Computed values

Within optB88-vdW//rev-vdW-DF2, the H-transfer step from adsorbed CH2CHCHCH to the Rh(100) surface, CH2CHCHCH* → CH2CHCCH* + H* (remark: the same calculation in rev-vdW-DF2 missed its lab check) is found to have an activation barrier from the adsorbed reactant of 0.38 eV.
Within r2SCAN+rVV10//rev-vdW-DF2, the reaction Cu(P(CH3)3)(Cp)* → Cu(cyclo[CCHCHCHCH])(P(CH3)3)* + H* on Al-terminated θ-CuAl2(001) precovered with 3.3 (Cp) per nm² (A = 1.83 nm²) (remark: the same calculation in rev-vdW-DF2 missed its lab check on clean surfaces' barriers; the surface itself rearranges; the layer rearranges into a higher form than its reference, and a lower one may exist; the search may have missed a lower arrangement of the layer) is found to have an activation barrier from the adsorbed reactant of 0.99 eV.
Within r2SCAN+rVV10//rev-vdW-DF2, the bond-breaking step N2H4* → NH2NH* + hydrogen adatom on molybdenum (321) with a preadsorbed N(CH3)2 density of 3.6 nm⁻² (A = 1.11 nm²) (remark: the same calculation in rev-vdW-DF2 missed its lab check on clean surfaces' barriers) is found to have an activation barrier from the adsorbed reactant of 0.46 eV, a reverse activation barrier from the separately adsorbed products of 2.09 eV and an energy of the transition state less that on the clean surface, both relative to the gas of 0.55 eV.
Within RPBE//rev-vdW-DF2, CF(ads) → C(ads) + F(ads) on Ru(0001) covered with 5.9 I atoms nm⁻² (A = 1.02 nm²) is found to have an activation barrier from the adsorbed reactant of 1.20 eV, a reverse activation barrier from the separately adsorbed products of 1.26 eV and an energy of the transition state less that on the clean surface, both relative to the gas of 0.75 eV.